First-principles data

We ran r2SCAN meta-GGA on interstitial Ti at the 90° Shockley partial in Ge (Fd-3m) (Burgers vector 1/6⟨112⟩, line along ⟨110⟩, glide plane (111), core structure: glide set, with the double-period reconstruction, one defect per 16.1 Å of line) and found that its nearest-neighbor distance of Ti in bulk, q = +1 is 2.57 angstrom, its Löwdin charge of Ti in the bulk, charge state +1 is 0.62 e and its local magnetic moment of Ti in the bulk host, charge state +1 (Hirshfeld partitioning) is 1.62 μ_B.

When an extra Ti atom in amorphous Al3O3N (charge +3, mean over cells' lowest sites) is calculated with r2SCAN meta-GGA (remark: this method missed its lab check; a learned potential made the glass), the shortest interatomic distance from Ti is 1.82 angstrom.